- reaction MoO<sub>2</sub>Cl(g) + e⁻ → MoO<sub>2</sub>⁻(g) + Cl(g): r2SCAN-D4//ωB97X-D3(BJ) (remark: not checked against measurements) E<sub>th</sub> (thermochemical, 0 K) 2.67 eV
- reaction RuO<sub>2</sub>Cl<sub>2</sub>(g) + e⁻ → RuOCl<sub>2</sub>⁻(g) + O(g): ωB97M-V//ωB97X-D3(BJ) (remark: not checked against measurements; unsure, as CCSD(T) disagrees) E<sub>th</sub> (thermochemical, 0 K) 0.27 eV
- gas-phase dissociative ionization e⁻ + MnMe(CO)2 → Mn(CO)2⁺ + CH3 + 2 e⁻: ωB97M-V//ωB97X-D3(BJ) (remark: not checked against measurements) E<sub>th</sub> (thermochemical, 0 K) 8.61 eV
- reaction MoClBr<sub>4</sub>(g) + e⁻ → MoBr<sub>4</sub>⁻(g) + Cl(g): ωB97M-V//ωB97X-D3(BJ) (remark: not checked against measurements) E<sub>th</sub> (thermochemical, 0 K) -1.39 eV
- gas-phase dissociative electron attachment e⁻ + AsH2Ph → AsH2⁻ + Ph: r2SCAN-D4//ωB97X-D3(BJ) (remark: not checked against measurements) E<sub>th</sub> (thermochemical, 0 K) 1.71 eV
- gas-phase dissociative ionization e⁻ + PCl2(OEt) → PCl2⁺ + OEt + 2 e⁻: ωB97M-V//ωB97X-D3(BJ) (remark: not checked against measurements; a structure keeps a stray imaginary mode) E<sub>th</sub> (thermochemical, 0 K) 12.24 eV
- reaction CF<sub>3</sub>CHFCF<sub>3</sub>(g) + e⁻ → CF<sub>3</sub>CHCF<sub>3</sub>⁻(g) + F(g), parent molecule: 1,1,1,2,3,3,3-heptafluoropropane: B2GP-PLYP-D3(BJ)//ωB97X-D3(BJ) (remark: not checked against measurements) E<sub>th</sub> (thermochemical, 0 K) 1.99 eV
- gas-phase ion-pair formation e⁻ + TeCl(OiPr) → TeCl⁻ + OiPr⁺ (rearranged) + e⁻: CCSD(T)//ωB97X-D3(BJ) (remark: not checked against measurements) E<sub>th</sub> (thermochemical, 0 K) 5.75 eV
- dissociative electron capture by gaseous CdBr<sub>2</sub> to give CdBr + Br⁻: PBE0-D3(BJ)//ωB97X-D3(BJ) (remark: not checked against measurements) E<sub>th</sub> (thermochemical, 0 K) 0.13 eV
- gas-phase ion-pair formation e⁻ + AlH2(OtBu) → AlH(OtBu)⁺ (rearranged) + H⁻ + e⁻: ωB97M-V//ωB97X-D3(BJ) (remark: not checked against measurements) E<sub>th</sub> (thermochemical, 0 K) 9.34 eV
- gas-phase dissociative electron attachment e⁻ + TiF4(NHMe2) → TiF3(NHMe2) + F⁻: B2GP-PLYP-D3(BJ)//ωB97X-D3(BJ) (remark: not checked against measurements) E<sub>th</sub> (thermochemical, 0 K) 2.06 eV
- gas-phase ion-pair formation e⁻ + RhMe(CO)2 → RhMe(CO)⁻ + CO⁺ + e⁻: ωB97M-V//ωB97X-D3(BJ) (remark: not checked against measurements) E<sub>th</sub> (thermochemical, 0 K) 14.20 eV
- EI fragmentation SeO<sub>2</sub>(OH) + e⁻ → [OH]⁺ + SeO<sub>2</sub> + 2e⁻ (gas phase): r2SCAN-D4//ωB97X-D3(BJ) (remark: not checked against measurements) E<sub>th</sub> (thermochemical, 0 K) 14.20 eV
- gas-phase dissociative ionization e⁻ + ZrCp2Cl2 → ZrCpCl2 + Cp⁺ + 2 e⁻: PBE0-D3(BJ)//ωB97X-D3(BJ) (remark: not checked against measurements) E<sub>th</sub> (thermochemical, 0 K) 11.91 eV
- gas-phase ion-pair formation e⁻ + HfBr(NMe2)3 → Hf(NMe2)3⁺ + Br⁻ + e⁻: PBE0-D3(BJ)//ωB97X-D3(BJ) (remark: not checked against measurements) E<sub>th</sub> (thermochemical, 0 K) 6.96 eV
- dissociative electron capture by gaseous SnCl<sub>2</sub>I<sub>2</sub> to give SnClI<sub>2</sub> + Cl⁻: r2SCAN-D4//ωB97X-D3(BJ) (remark: not checked against measurements) E<sub>th</sub> (thermochemical, 0 K) -0.23 eV
- capture of a free electron by vapor-phase TaCl<sub>2</sub>(OH) with dissociation to TaCl<sub>2</sub>⁻ + OH: CCSD(T)//ωB97X-D3(BJ) (remark: not checked against measurements; a ground state's spin is unsure) E<sub>th</sub> (thermochemical, 0 K) 3.82 eV
- the gas-phase dissociative electron attachment e⁻ + Bi(SH)3 → Bi(SH)2⁻ + SH: PBE0-D3(BJ)//ωB97X-D3(BJ) (remark: not checked against measurements) E<sub>th</sub> (thermochemical, 0 K) 0.40 eV
- gas-phase dissociative ionization e⁻ + Ge(OH)(dmap) → Ge(OH) + dmap⁺ (rearranged) + 2 e⁻, dmap: 1-dimethylamino-2-propoxo: r2SCAN-D4//ωB97X-D3(BJ) (remark: not checked against measurements) E<sub>th</sub> (thermochemical, 0 K) 9.29 eV
- dissociative electron capture by gaseous SiH<sub>2</sub>ClI to give SiH<sub>2</sub>Cl + I⁻: r2SCAN-D4//ωB97X-D3(BJ) (remark: not checked against measurements) E<sub>th</sub> (thermochemical, 0 K) 0.06 eV
- I-atom loss on electron ionization of gaseous SiFClBrI (products: SiFClBr⁺ + I + 2 e⁻): CCSD(T)//ωB97X-D3(BJ) (remark: not checked against measurements) E<sub>th</sub> (thermochemical, 0 K) 11.12 eV
- CrS(g) + e⁻ → Cr⁻(g) + S(g): PBE0-D3(BJ)//ωB97X-D3(BJ) (remark: not checked against measurements) E<sub>th</sub> (thermochemical, 0 K) 2.76 eV
- the gas-phase ion-pair formation e⁻ + GaBr3(NHMe2) → GaBr2(NHMe2)⁺ + Br⁻ + e⁻: ωB97M-V//ωB97X-D3(BJ) (remark: not checked against measurements) E<sub>th</sub> (thermochemical, 0 K) 6.86 eV
- gas-phase dissociative electron attachment e⁻ + CuCp(py) → CuCp⁻ + pyridine, py: pyridine: B2GP-PLYP-D3(BJ)//ωB97X-D3(BJ) (remark: not checked against measurements; a structure keeps a stray imaginary mode) E<sub>th</sub> (thermochemical, 0 K) 0.93 eV